First-principles data

With r2SCAN, we obtain for an O atom (bonded to 4 In; 3.44 Å from the defect) at an O vacancy (charge 0; the missing O was bonded to 4 In; nearest metals In at 1.7 Å, In at 2.3 Å, In at 2.6 Å, In at 2.7 Å and Ga at 2.9 Å) in a-In-Ga-O (cation ratio In:Ga = 3:1) (remark: such values missed their lab check; a learned potential made the glass; it may ionize in a larger cell) a nuclear quadrupole coupling constant C_Q of ¹⁷O of -2.95 MHz and a η (EFG) of 0.79.